First-principles data

We ran r2SCAN on r2SCAN+rVV10 geometries on a surface Ta atom (bonded to 10 Ta, and to 2 C of the adsorbate; 0.1 Å above the adsorbate-free surface's top heavy atom) beside reacted hexafluorobutadiene (split into 4 × F (on Ta) and C4F2 (on Ta)) on clean Ta(110) surface (θ = 0.81 nm⁻²) (remark: other products may be lower) and found that its ground-state q_Bader(Ta) is 0.32 e and its q_Bader(Ta) with the core hole (hole charge included) is -0.39 e.